Relaxed structures from a DFT study of Mg on Ga's site near the interface of amorphous Al2O3 on amorphous InGa3Zn2O8

They can include metastable forms and reference structures, such as a clean host or a free molecule. Learned potentials proposed many of the starting structures, and made any amorphous part.

A periodic cell (Al52Ga29In10MgO158Zn20, charge -1), relaxed in r2SCAN:
270
Lattice="11 0 0 0 11 0 0 0 25.3497" pbc="T T T"
Ga 8.364 3.897 0.222
O 7.866 9.369 0.222
O 0.282 9.897 0.272
In 2.509 3.895 0.423
Zn 7.565 0.325 0.708
Zn 3.604 0.674 0.673
O 5.627 7.188 0.76
Ga 9.583 9.082 0.922
Ga 5.54 5.23 0.954
Ga 3.414 7.33 1.006
O 3.681 5.462 1.149
O 5.78 3.185 1.2
O 8.937 5.455 1.162
In 10.969 6.18 1.246
O 1.498 7.718 1.193
O 8.976 2.812 1.604
O 2.982 2.286 1.669
Zn 10.921 2.857 1.688
O 3.284 10.102 1.721
O 0.352 0.975 1.753
Zn 1.432 9.707 1.895
O 8.978 10.547 2.129
O 6.269 0.341 2.17
O 0.775 4.455 2.317
O 9.855 7.788 2.321
Ga 6.031 2.085 2.61
O 5.997 5.494 2.797
Zn 8.292 6.394 2.775
O 3.908 7.813 2.773
O 7.249 7.988 3.117
Ga 10.28 0.368 3.158
Zn 8.691 3.663 3.273
Ga 5.605 7.279 3.303
Ga 3.831 9.853 3.446
Ga 2.812 2.004 3.451
In 7.277 10.005 3.47
O 0.371 9.822 3.593
O 7.276 2.439 3.926
O 4.64 2.525 3.855
Zn 4.763 4.561 3.899
O 0.946 6.712 3.858
Ga 10.702 8.062 3.955
O 2.84 0.336 4.12
Ga 1.257 4.806 4.07
O 10.004 1.857 4.268
O 8.711 5.225 4.303
Zn 2.789 7.13 4.34
O 5.404 9.766 4.384
O 1.744 2.941 4.568
O 3.097 5.2 4.659
O 8.666 10.672 4.913
O 2.939 8.915 5.033
O 5.126 7.22 5.137
Zn 1.586 10.345 5.137
Ga 8.303 1.51 5.201
Ga 5.48 2.435 5.558
O 5.898 4.246 5.609
O 10.005 7.977 5.618
O 0.512 4.694 5.813
Zn 10.694 2.903 5.864
Ga 4.614 8.855 5.972
O 6.642 1.121 6.087
In 7.803 4.978 6.217
Zn 4.797 5.853 6.385
O 8.749 2.846 6.487
In 2.428 3.852 6.525
Zn 10.741 6.323 6.602
O 4.035 2.428 6.719
In 9.12 9.561 6.69
O 0.513 10.281 6.677
O 4.525 10.457 6.979
O 7.075 9.159 7.178
O 0.949 2.452 7.432
O 1.365 7.051 7.416
Ga 6.304 10.806 7.391
O 9.199 5.692 7.485
O 6.307 6.022 7.619
O 3.636 5.089 7.714
Zn 1.461 0.562 7.788
O 4.211 8.06 7.778
Ga 0.842 8.722 7.763
O 8.845 0.244 8.077
Ga 4.432 1.927 8.438
O 10.1 8.784 8.44
In 8.044 2.227 8.478
O 6.125 1.19 8.674
Zn 2.898 6.702 8.694
Ga 3.847 9.802 8.665
In 6.18 7.823 8.771
O 3.145 0.747 8.894
Ga 5.439 4.839 8.918
O 2.003 9.575 8.854
O 7.118 4.009 9.044
Ga 0.37 2.767 9.208
Zn 8.739 5.171 9.279
O 9.645 3.229 9.52
O 4.497 3.309 9.637
O 5.503 9.728 9.584
O 0.255 0.892 9.675
O 1.636 3.976 9.79
Ga 9.593 10.956 9.783
O 4.82 6.304 9.922
Ga 9.498 7.914 9.949
O 7.785 7.284 9.953
O 10.081 6.232 10.344
Zn 1.903 0.077 10.374
Zn 6.276 0.276 10.542
O 8.204 1.013 10.552
O 2.065 6.977 10.555
Ga 3.095 3.362 10.818
O 9.867 9.505 10.948
In 0.769 5.431 11.152
O 3.012 9.825 11.275
O 2.438 1.776 11.502
In 9.152 2.586 11.667
Ga 4.522 6.329 11.766
Zn 7.87 6.332 11.831
Ga 2.236 8.299 11.856
O 5.285 1.086 11.986
O 0.006 3.552 11.969
O 3.545 4.673 12.041
O 8.229 4.437 12.153
O 6.106 6.832 12.43
Zn 3.694 0.184 12.491
O 10.338 1.077 12.79
Ga 1.102 1.576 12.811
Ga 9.922 9.116 12.818
O 3.532 7.482 12.916
O 8.607 7.871 12.878
O 0.708 8.368 12.994
O 0.643 5.671 13.274
O 2.015 0.092 13.498
Ga 6.271 1.583 13.455
Mg 6.773 8.405 13.499
O 8.101 2.07 13.652
O 6.033 3.491 13.655
Al 0.078 4.079 13.687
Zn 4.226 4.085 13.74
Al 7.799 4.03 13.828
O 6.608 10.418 13.786
O 1.309 2.874 14.065
Al 0.751 7.087 14.266
O 9.748 10.046 14.409
Ga 9.473 0.948 14.582
O 9.566 4.043 14.588
Al 3.817 7.511 14.738
O 7.507 5.578 14.779
O 4.245 5.699 14.954
O 5.749 7.657 15.104
O 3.402 9.3 15.079
Al 2.052 10.49 15.133
O 5.559 1.407 15.245
O 2.156 6.819 15.241
O 10.376 7.307 15.317
Al 6.533 10.924 15.439
O 3.322 3.446 15.504
Al 5.899 5.849 15.597
Al 8.802 6.506 15.674
Al 1.508 2.539 15.836
O 10.586 1.922 15.891
Al 2.614 5.154 15.855
Al 9.974 9.023 15.915
O 8.166 0.356 15.998
O 2.337 0.975 16.035
O 8.29 8.234 16.033
O 0.715 9.681 16.028
O 0.899 4.307 16.107
Al 4.833 2.75 16.191
Al 9.895 3.599 16.377
O 5.851 4.185 16.485
O 5.775 9.827 16.545
Al 6.615 8.225 16.709
Al 4.111 9.357 16.719
O 8.169 2.911 16.938
O 9.07 5.22 16.911
O 4.151 7.673 17.085
O 6.773 6.4 17.163
Al 7.391 4.471 17.33
Al 8.088 1.265 17.51
O 2.728 5.337 17.609
O 2.971 10.22 17.634
O 4.384 2.008 17.694
O 1.641 2.551 17.803
Al 1.213 9.645 17.758
Al 2.781 1.047 17.913
O 10.277 9.141 18.106
O 10.402 3.486 18.209
Al 1.272 4.373 18.206
Al 2.964 7.002 18.167
O 1.497 7.983 18.229
O 6.635 0.661 18.328
O 6.96 8.572 18.439
O 9.462 0.858 18.54
O 0.99 0.217 18.596
Al 0.034 1.831 18.556
O 0.219 5.763 18.569
Al 9.568 5.081 18.941
Al 7.353 6.871 18.909
Al 10.85 7.462 18.943
O 7.61 4.804 19.067
O 9.095 6.891 19.094
Al 5.228 1.591 19.217
Al 6.484 10.095 19.348
Al 9.553 10.263 19.35
O 3.499 0.945 19.677
O 4.851 9.373 19.683
O 3.545 6.837 19.808
O 1.959 4.274 20.031
O 6.061 2.945 20.131
O 6.061 6.471 20.072
O 8.05 10.079 20.231
O 0.568 1.899 20.273
Al 1.086 0.154 20.481
Al 6.254 4.732 20.5
O 5.825 0.497 20.627
O 2.212 9.749 20.599
O 9.879 4.718 20.669
O 0.293 7.511 20.668
Al 5.008 7.845 20.655
Al 3.884 10.489 20.681
Al 3.02 5.498 20.8
O 10.537 10.325 20.781
Al 1.405 3.067 21.216
O 4.459 4.626 21.384
Al 6.662 1.855 21.476
Al 0.139 5.843 21.519
Al 1.835 8.151 21.529
O 6.347 8.556 21.674
O 1.894 6.25 21.932
O 3.69 8.21 21.908
Al 7.698 9.567 21.895
O 8.342 2.353 21.979
O 7.279 4.898 22.024
Al 8.97 4.232 22.141
O 2.775 2.464 22.241
O 1.109 0.391 22.285
O 0.503 3.986 22.392
O 4.017 10.945 22.49
Al 10.724 10.173 22.592
Al 4.215 3.415 22.656
O 9.191 9.058 22.724
O 5.712 2.484 22.845
O 9.873 6.045 22.759
O 7.2 0.089 22.87
Al 2.577 0.84 23.041
O 0.909 8.82 23.039
Al 6.657 5.77 23.445
Al 8.524 1.349 23.458
O 5.08 6.386 23.479
Al 9.325 7.475 23.549
Al 4.295 7.911 23.502
Al 5.471 10.799 23.535
O 10.032 0.479 23.879
O 9.326 3.791 23.943
Al 0.092 3.977 24.066
O 7.661 7.106 24.058
O 5.449 9.147 24.181
O 4.097 3.494 24.421
O 2.958 8.014 24.649
O 2.161 0.571 24.699
Al 5.76 2.608 24.761
O 6.693 4.574 24.825
Al 1.128 8.384 24.781
O 5.178 0.876 24.9
O 7.59 1.922 24.865
O 0.97 5.176 24.999
O 10.338 7.7 24.992
O 0.556 2.604 25.084
Al 6.653 8.19 25.08
Al 0.447 0.755 25.225

A periodic cell (Al52Ga29In10MgO158Zn20, charge +1), relaxed in r2SCAN:
270
Lattice="11 0 0 0 11 0 0 0 25.3497" pbc="T T T"
Ga 8.363 3.888 0.226
O 7.871 9.377 0.227
O 0.28 9.9 0.288
In 2.507 3.893 0.436
Zn 7.583 0.336 0.728
Zn 3.598 0.666 0.69
O 5.595 7.174 0.7
Ga 9.585 9.083 0.934
Ga 5.534 5.219 0.968
Ga 3.42 7.326 1.019
O 5.787 3.19 1.214
O 3.675 5.456 1.174
O 8.939 5.451 1.152
In 10.974 6.18 1.246
O 1.506 7.719 1.204
O 8.982 2.806 1.608
O 2.98 2.281 1.677
Zn 10.928 2.859 1.7
O 3.287 10.089 1.735
O 0.358 0.978 1.775
Zn 1.433 9.703 1.913
O 8.983 10.549 2.14
O 6.271 0.342 2.178
O 0.778 4.46 2.327
O 9.855 7.782 2.326
Ga 6.029 2.083 2.622
O 5.993 5.506 2.805
Zn 8.289 6.387 2.761
O 3.924 7.801 2.792
O 7.243 7.988 3.071
Ga 10.282 0.368 3.175
Zn 8.694 3.647 3.278
Ga 5.613 7.28 3.352
Ga 2.803 1.999 3.457
Ga 3.839 9.854 3.459
In 7.282 10.001 3.467
O 0.368 9.815 3.609
O 7.269 2.441 3.943
O 4.631 2.522 3.86
Zn 4.751 4.552 3.887
O 0.941 6.709 3.873
Ga 10.693 8.058 3.962
O 2.841 0.333 4.136
Ga 1.252 4.812 4.083
O 9.993 1.856 4.287
O 8.709 5.222 4.296
Zn 2.772 7.14 4.332
O 5.414 9.746 4.389
O 1.748 2.959 4.573
O 3.112 5.221 4.709
O 8.659 10.666 4.923
O 2.956 8.908 5.049
Zn 1.591 10.329 5.147
Ga 8.289 1.503 5.218
O 5.187 7.221 5.188
Ga 5.465 2.424 5.563
O 5.872 4.241 5.612
O 10 7.962 5.629
O 0.496 4.694 5.83
Zn 10.681 2.898 5.869
Ga 4.632 8.858 5.99
O 6.631 1.117 6.105
In 7.782 4.954 6.184
Zn 4.755 5.839 6.375
O 8.73 2.854 6.505
In 2.414 3.845 6.537
Zn 10.716 6.316 6.607
O 4.019 2.429 6.725
In 9.097 9.546 6.691
O 0.507 10.271 6.683
O 4.531 10.449 6.997
O 7.055 9.137 7.183
O 0.933 2.455 7.437
O 1.341 7.032 7.427
Ga 6.311 10.801 7.423
O 9.148 5.71 7.482
O 6.272 5.99 7.619
O 3.627 5.094 7.736
Zn 1.446 0.564 7.773
O 4.2 8.042 7.794
Ga 0.824 8.715 7.763
O 8.793 0.229 8.084
Ga 4.407 1.907 8.438
O 10.078 8.766 8.435
In 8.026 2.232 8.495
O 6.109 1.202 8.688
Zn 2.871 6.713 8.715
Ga 3.835 9.789 8.675
In 6.168 7.816 8.776
O 3.117 0.724 8.878
Ga 5.387 4.824 8.93
O 1.993 9.529 8.872
O 7.096 4.035 9.063
Ga 0.349 2.753 9.21
Zn 8.727 5.171 9.288
O 9.629 3.239 9.54
O 4.464 3.292 9.638
O 5.505 9.73 9.581
O 0.225 0.878 9.665
O 1.599 3.958 9.831
Ga 9.56 10.954 9.784
O 4.816 6.303 9.938
Ga 9.476 7.906 9.944
O 7.763 7.254 9.97
Zn 1.875 0.041 10.353
O 10.06 6.225 10.352
Zn 6.259 0.283 10.545
O 8.187 1.03 10.557
O 2.067 6.934 10.579
Ga 3.069 3.334 10.833
O 9.826 9.496 10.943
In 0.732 5.407 11.196
O 3.011 9.805 11.256
O 2.408 1.734 11.477
In 9.162 2.571 11.694
Ga 4.475 6.311 11.767
Ga 2.223 8.29 11.849
Zn 7.851 6.338 11.858
O 5.266 1.084 11.99
O 10.948 3.582 12.072
O 3.552 4.642 12.05
O 8.181 4.452 12.153
O 6.081 6.838 12.438
Zn 3.677 0.17 12.475
O 10.319 1.019 12.771
Ga 1.081 1.509 12.79
Ga 9.913 9.122 12.807
O 3.528 7.481 12.919
O 8.579 7.873 12.883
O 0.687 8.359 12.977
O 0.693 5.666 13.297
O 2.003 0.035 13.483
Ga 6.274 1.551 13.453
Mg 6.76 8.44 13.514
O 8.102 2.067 13.647
O 6.04 3.483 13.645
Zn 4.219 4.054 13.75
Al 0.162 4.086 13.847
O 6.604 10.444 13.8
Al 7.804 4.018 13.854
O 1.368 2.789 14.016
Al 0.754 7.095 14.266
O 9.73 10.031 14.408
Ga 9.467 0.935 14.581
O 9.539 4.044 14.588
Al 3.808 7.51 14.743
O 7.492 5.576 14.786
O 4.23 5.692 14.945
O 5.742 7.652 15.1
O 3.409 9.296 15.085
Al 2.051 10.471 15.128
O 5.562 1.422 15.252
O 2.152 6.846 15.258
O 10.368 7.301 15.308
O 3.316 3.44 15.511
Al 6.526 10.936 15.464
Al 5.882 5.845 15.604
Al 8.799 6.497 15.668
Al 1.527 2.523 15.799
O 0.854 4.314 15.848
Al 2.579 5.153 15.82
O 10.584 1.924 15.874
Al 9.969 9.013 15.907
O 8.165 0.359 16.006
O 2.338 0.954 16.037
O 8.287 8.225 16.037
O 0.71 9.669 16.029
Al 4.825 2.751 16.203
Al 9.876 3.596 16.366
O 5.844 4.183 16.487
O 5.774 9.817 16.553
Al 6.618 8.219 16.714
Al 4.109 9.345 16.724
O 8.17 2.917 16.95
O 9.072 5.226 16.923
O 4.145 7.655 17.085
O 6.762 6.397 17.172
Al 7.384 4.477 17.334
Al 8.085 1.269 17.516
O 2.653 5.317 17.582
O 2.975 10.207 17.649
O 4.375 2.006 17.702
O 1.638 2.584 17.761
Al 1.21 9.643 17.759
Al 2.776 1.043 17.909
Al 2.943 6.982 18.149
O 10.277 9.142 18.123
O 10.428 3.503 18.189
O 1.487 7.977 18.238
O 6.63 0.663 18.331
Al 1.294 4.35 18.328
O 6.959 8.568 18.448
O 9.463 0.865 18.542
Al 0.033 1.831 18.535
O 1 0.231 18.581
O 0.231 5.754 18.628
Al 9.557 5.075 18.947
Al 7.347 6.864 18.915
Al 10.841 7.47 18.943
O 7.609 4.805 19.073
O 9.097 6.889 19.1
Al 5.22 1.596 19.222
Al 6.482 10.098 19.343
Al 9.55 10.271 19.356
O 3.482 0.953 19.682
O 4.851 9.364 19.694
O 3.549 6.808 19.785
O 6.057 2.939 20.145
O 1.986 4.251 20.064
O 6.063 6.467 20.088
O 8.044 10.084 20.237
O 0.576 1.913 20.252
Al 1.095 0.164 20.474
Al 6.255 4.723 20.514
O 5.803 0.486 20.625
Al 4.987 7.824 20.643
O 2.219 9.752 20.606
O 9.866 4.706 20.678
O 0.277 7.51 20.683
Al 3.895 10.508 20.687
Al 3.035 5.497 20.813
O 10.547 10.324 20.779
Al 1.41 3.039 21.25
O 4.462 4.626 21.407
Al 6.657 1.836 21.489
Al 0.119 5.818 21.542
Al 1.83 8.178 21.547
O 6.342 8.571 21.657
O 1.877 6.271 21.901
O 3.687 8.182 21.907
Al 7.704 9.586 21.907
O 8.339 2.349 21.976
O 7.276 4.891 22.033
Al 8.951 4.202 22.144
O 1.108 0.415 22.276
O 2.783 2.457 22.265
O 0.514 4 22.396
O 4.014 10.933 22.499
Al 10.725 10.193 22.6
Al 4.221 3.408 22.675
O 9.194 9.066 22.725
O 9.864 6.045 22.771
O 7.195 0.107 22.862
O 5.709 2.467 22.856
O 0.913 8.838 23.046
Al 2.577 0.83 23.057
O 5.091 6.401 23.435
Al 8.533 1.368 23.471
Al 6.671 5.768 23.455
Al 4.294 7.926 23.514
Al 5.47 10.82 23.546
Al 9.329 7.483 23.557
O 10.036 0.485 23.883
O 9.327 3.765 23.938
Al 0.093 3.971 24.075
O 7.66 7.119 24.054
O 5.47 9.152 24.156
O 4.107 3.509 24.436
O 2.157 0.554 24.709
O 2.959 8.015 24.655
Al 5.758 2.608 24.778
O 6.692 4.578 24.83
Al 1.13 8.395 24.795
O 5.168 0.88 24.916
O 7.586 1.925 24.874
O 0.972 5.174 24.999
O 10.345 7.705 24.996
O 0.562 2.601 25.093
Al 6.662 8.202 25.084
Al 0.449 0.755 25.246

A periodic cell (Al52Ga29In10MgO158Zn20, net moment 1 μB), relaxed in r2SCAN:
270
Lattice="11 0 0 0 11 0 0 0 25.3497" pbc="T T T"
Ga 8.37 3.898 0.239
O 7.878 9.373 0.231
O 0.287 9.902 0.287
In 2.514 3.897 0.444
Zn 7.585 0.329 0.717
Zn 3.612 0.669 0.679
O 5.634 7.19 0.767
Ga 9.592 9.079 0.935
Ga 5.545 5.225 0.961
Ga 3.425 7.334 1.007
O 5.795 3.177 1.214
O 3.688 5.466 1.16
O 8.953 5.452 1.171
In 10.982 6.182 1.246
O 1.51 7.722 1.196
O 8.972 2.807 1.624
O 2.993 2.279 1.675
Zn 10.916 2.86 1.7
O 3.29 10.101 1.729
O 0.364 0.98 1.772
Zn 1.44 9.702 1.909
O 8.99 10.545 2.144
O 6.275 0.327 2.166
O 0.794 4.452 2.31
O 9.868 7.782 2.332
Ga 6.03 2.065 2.618
O 6.009 5.48 2.801
Zn 8.309 6.376 2.79
O 3.924 7.815 2.774
O 7.268 7.975 3.123
Ga 10.293 0.364 3.169
Zn 8.672 3.634 3.3
Ga 5.622 7.266 3.291
Ga 2.811 1.986 3.452
Ga 3.844 9.847 3.452
In 7.288 9.994 3.464
O 0.377 9.815 3.611
O 4.639 2.505 3.862
Zn 4.779 4.54 3.901
O 0.965 6.707 3.856
O 7.264 2.399 3.957
Ga 10.716 8.05 3.965
O 2.843 0.322 4.135
Ga 1.266 4.804 4.064
O 9.992 1.837 4.289
O 8.709 5.2 4.324
Zn 2.812 7.117 4.327
O 5.418 9.768 4.388
O 1.738 2.932 4.561
O 3.109 5.185 4.663
O 8.656 10.645 4.939
O 2.959 8.895 5.041
O 5.15 7.205 5.128
Zn 1.602 10.309 5.148
Ga 8.301 1.482 5.236
Ga 5.484 2.402 5.562
O 5.897 4.216 5.621
O 10.037 7.955 5.638
Zn 10.68 2.913 5.848
O 0.513 4.691 5.806
Ga 4.646 8.84 5.963
O 6.65 1.112 6.148
In 7.801 4.953 6.236
Zn 4.807 5.837 6.37
O 8.75 2.829 6.517
In 2.433 3.83 6.5
Zn 10.728 6.289 6.625
O 4.021 2.389 6.71
In 9.093 9.512 6.69
O 0.544 10.248 6.709
O 4.542 10.425 6.995
O 7.058 9.104 7.186
O 0.927 2.457 7.419
Ga 6.321 10.772 7.437
O 9.181 5.684 7.524
O 1.332 7.006 7.491
O 6.309 5.987 7.621
Zn 1.447 0.587 7.738
O 3.649 5.048 7.702
O 4.219 8.016 7.758
Ga 0.827 8.697 7.792
O 8.76 0.196 8.089
Ga 4.393 1.867 8.425
In 8.002 2.2 8.498
O 10.069 8.767 8.45
Zn 2.91 6.676 8.648
O 6.084 1.154 8.717
Ga 3.838 9.744 8.655
O 3.09 0.678 8.85
In 6.18 7.779 8.767
Ga 5.408 4.78 8.892
O 2.021 9.414 8.945
O 7.088 3.978 9.068
Ga 0.322 2.732 9.184
Zn 8.739 5.125 9.314
O 0.212 0.848 9.628
O 9.612 3.204 9.559
O 4.434 3.254 9.631
O 5.491 9.681 9.592
O 1.565 3.934 9.812
Ga 9.547 10.934 9.785
O 4.814 6.259 9.887
Ga 9.472 7.878 9.949
O 7.746 7.255 10.047
O 10.129 6.227 10.329
Zn 1.847 10.985 10.326
Zn 6.239 0.249 10.569
O 8.181 0.999 10.576
O 2.267 6.825 10.741
Ga 3.017 3.256 10.794
O 9.848 9.474 10.947
In 0.737 5.356 11.229
O 2.996 9.814 11.296
O 2.372 1.671 11.455
Ga 4.119 6.226 11.605
In 9.142 2.577 11.705
Zn 7.779 6.368 11.9
Ga 2.239 8.319 11.926
O 5.282 1.038 12.046
O 10.97 3.529 12.096
O 3.369 4.544 12.068
O 8.194 4.473 12.158
Zn 3.649 0.198 12.491
O 5.856 6.154 12.455
O 10.301 0.981 12.782
Ga 1.05 1.523 12.787
Ga 9.925 9.13 12.8
O 3.624 7.519 12.911
O 8.545 7.893 12.889
O 0.681 8.351 13.01
O 0.624 5.677 13.322
O 1.98 0.046 13.499
Ga 6.281 1.535 13.52
O 8.115 2.076 13.67
O 6.045 3.454 13.689
Zn 4.275 4.106 13.712
Al 7.801 4.027 13.841
Al 0.154 4.074 13.873
O 1.363 2.776 14.035
Mg 7.193 8.697 14.033
O 6.678 10.572 13.956
Al 0.714 7.092 14.315
O 9.654 10.006 14.419
Ga 9.458 0.943 14.599
O 9.531 4.04 14.609
Al 3.842 7.527 14.717
O 7.502 5.594 14.778
O 4.232 5.707 14.956
O 5.756 7.659 15.062
O 3.402 9.301 15.097
Al 2.056 10.5 15.14
O 2.165 6.863 15.232
O 5.549 1.47 15.338
O 10.339 7.331 15.379
O 3.307 3.469 15.522
Al 6.525 0.044 15.63
Al 5.893 5.846 15.585
Al 8.77 6.504 15.712
Al 1.545 2.545 15.809
O 0.857 4.333 15.845
Al 2.587 5.17 15.817
O 10.583 1.927 15.894
O 8.19 8.272 15.944
Al 9.955 9.055 15.967
O 0.698 9.711 16.018
O 8.209 0.368 16.091
O 2.356 0.978 16.052
Al 4.803 2.804 16.238
Al 9.87 3.597 16.379
O 5.841 4.221 16.513
O 5.755 9.819 16.576
Al 4.09 9.361 16.736
Al 6.535 8.203 16.774
O 9.065 5.227 16.935
O 8.159 2.93 16.98
O 4.205 7.676 17.116
O 6.79 6.412 17.164
Al 7.38 4.488 17.361
Al 8.105 1.302 17.582
O 2.668 5.346 17.577
O 4.365 2.054 17.74
Al 1.21 9.669 17.748
O 2.963 10.227 17.652
O 1.643 2.607 17.771
Al 2.779 1.065 17.923
O 10.251 9.167 18.069
O 10.426 3.513 18.195
Al 2.962 7.005 18.159
O 1.492 8 18.206
O 6.619 0.667 18.317
Al 1.311 4.377 18.334
O 6.967 8.571 18.467
O 0.993 0.246 18.581
O 9.475 0.899 18.596
Al 0.044 1.855 18.55
O 0.238 5.767 18.589
Al 9.577 5.094 18.945
Al 7.366 6.871 18.944
Al 10.864 7.469 18.945
O 7.616 4.833 19.089
O 9.113 6.91 19.079
Al 5.218 1.608 19.244
Al 6.48 10.102 19.376
Al 9.559 10.283 19.359
O 3.484 0.95 19.695
O 4.841 9.381 19.676
O 3.54 6.829 19.798
O 6.074 2.952 20.146
O 1.992 4.274 20.071
O 6.058 6.476 20.087
O 8.059 10.105 20.234
O 0.598 1.926 20.259
Al 1.102 0.174 20.478
Al 6.252 4.738 20.532
O 5.828 0.505 20.626
O 2.209 9.753 20.596
O 9.888 4.732 20.671
O 0.299 7.525 20.668
Al 5.011 7.857 20.654
Al 3.879 10.488 20.69
Al 3.038 5.52 20.839
O 10.557 10.333 20.775
Al 1.417 3.062 21.256
O 4.47 4.634 21.407
Al 6.675 1.854 21.496
Al 0.138 5.859 21.533
Al 1.835 8.168 21.54
O 6.354 8.588 21.647
O 1.891 6.265 21.946
O 3.696 8.21 21.904
Al 7.71 9.586 21.9
O 8.357 2.365 21.985
O 7.289 4.907 22.039
Al 8.982 4.242 22.153
O 1.119 0.418 22.277
O 2.789 2.474 22.269
O 0.496 3.99 22.402
O 4.022 10.945 22.492
Al 10.735 10.191 22.595
Al 4.229 3.424 22.684
O 9.201 9.071 22.722
O 9.869 6.057 22.762
O 7.205 0.111 22.863
O 5.722 2.49 22.857
O 0.919 8.841 23.044
Al 2.587 0.842 23.054
Al 8.542 1.367 23.468
Al 6.667 5.775 23.463
O 5.09 6.394 23.475
Al 4.302 7.917 23.504
Al 5.479 10.805 23.539
Al 9.329 7.489 23.556
O 10.045 0.486 23.881
O 9.331 3.794 23.956
Al 0.098 3.974 24.082
O 7.666 7.118 24.064
O 5.465 9.149 24.175
O 4.112 3.503 24.444
O 2.966 8.022 24.65
O 2.164 0.564 24.706
Al 5.769 2.606 24.778
O 6.701 4.579 24.839
Al 1.137 8.396 24.789
O 5.18 0.877 24.903
O 7.6 1.923 24.874
O 0.982 5.176 25.001
O 10.349 7.707 24.995
O 0.56 2.602 25.099
Al 6.661 8.197 25.091
Al 0.456 0.756 25.242
